Computed values

- HfCuSiAs (P4/nmm), (111) surface: DFT-r2SCAN E$_{surf}$ 1.5 J/m²